{"compound": "HgSnNP", "space_group": "P3m1", "method": "DFT-PBEsol", "calculated band-gap energy [eV]": 0.0}
{"compound": "rhombohedral antimony triiodide", "system": "2D sheet, 2 monolayers", "method": "DFT (LDA)", "calculated band-gap energy [eV]": 2.0, "experiment": "bulk SbI3 (R-3): band gap 2.3 eV"}